Computed values

HgMg₅O₆ (space group C2/m) | MACE-MPA-0 (machine-learned potential) | softest optical mode frequency at q = 0 (negative if unstable) 78.44 cm^-1
As₂In₆P₃Sb (space group P31m), +2% equibiaxial strain in (0001) | PET-MAD-S 1.6 (machine-learned potential) | softest optical mode frequency at q = 0 (negative if unstable) 48.29 cm^-1